Q: What does r²SCAN+rVV10 give for K4BaV2S8 in Ibam?
A: The ΔHf is -1.50 eV/atom.

Task: estimate the r2SCAN meta-GGA result for La5Ni2Bi in I4/mcm.
Answer: ΔHf -0.45 eV/atom

Q: What does r²SCAN+rVV10 give for C14H14N2Na2O5 in Pc?
A: The ΔHf is -0.48 eV/atom.

Task: estimate the r2SCAN meta-GGA result for Ca5Mg3 in P4/mmm.
Answer: ΔHf -0.06 eV/atom

Q: What does r2SCAN meta-GGA give for Gd3ReO7 in Cmcm?
A: The ΔHf is -3.12 eV/atom.

Q: What does r²SCAN+rVV10 give for Rb2TlBi in P2_1/m?
A: The ΔHf is -0.39 eV/atom.

Q: What does r²SCAN+rVV10 give for SrIn2As2 in P2_1/m?
A: The ΔHf is -0.76 eV/atom.

Task: estimate the r2SCAN meta-GGA result for Pb2TiO(AsO4)2 in P21/c.
Answer: ΔHf -1.84 eV/atom